DFT results

[RPBE ΔSCF on r2SCAN+rVV10 geometries] clean W(110) surface, surface W atom (bonded to 10 W, and to 2 Cl of the adsorbate; 0.1 Å above the adsorbate-free surface's top heavy atom) beside reacted SnCl4 (split into Sn (on W) and 4 × Cl (on W)), surface coverage 0.88 nm⁻² (remark: its lab check passed, but had no case like this; other products may be lower): W 4f7/2 core-level binding energy (CLBE, Fermi-level reference, aligned to one measured peak) = 31.45 eV, E_B(W 4f7/2) − E_B(substrate W 4f7/2) = 0.06 eV
[LAK ΔSCF on r2SCAN geometries] m-HfO2(010) between W(110) electrodes, W atom (bonded to 10 W at 2.65 to 3.15 Å and 1 Hf at 3.15 Å; 3.8 Å from the defect's centre; in the electrode's outer plane) at N on O's site (1.5 Å outside the electrode's outer plane) in a stack (remark: atoms' shifts narrowly missed their lab check; one small model of the interface; atoms move off their sites): W 4f7/2 XPS peak position in binding energy (E_F = 0, calibrated to one measured peak) = 30.54 eV, W 4f binding energy shift with respect to the average peak position within the electrode without the defect = -0.53 eV